According to r2SCAN, orthorhombic LaNi₃Pt₂ in Cmmm, orthorhombic has a Bader partial charge averaged over La sites of 1.64 e, a Bader partial charge averaged over Ni sites of 0.00 e and a Bader partial charge averaged over Pt sites of -0.82 e.
According to r2SCAN, Na2SiH6 in Fm-3m has a mean atomic volume of 9.8 Å³/atom.
At the r²SCAN+rVV10 level, monoclinic Cu₂ZrSe₃ in P2₁/m, monoclinic shows a Bader partial charge averaged over Cu sites of 0.26 e, a Bader partial charge averaged over Zr sites of 1.87 e and a Bader partial charge averaged over Se sites of -0.80 e.
According to r²SCAN+rVV10, monoclinic Pd₃AuTe₈ in C2/m, monoclinic has a Pd 4d orbital occupancy per atom of 9.1, a normalized first moment of the occupied Pd 4d projected density of states about EF of -3.75 eV, an Au 5d orbital occupancy per atom of 9.5, a normalized first moment of the occupied Au 5d projected density of states about EF of -5.14 eV, a Te 5s orbital occupancy per atom of 1.9 and a normalized first moment of the occupied Te 5s projected density of states about EF of -11.68 eV.